Ca₂Pd₃In (space group R3̄m, #166); MS-B86bl; density of states within about 0.2 eV of the Fermi level: 0.437 states/eV per atom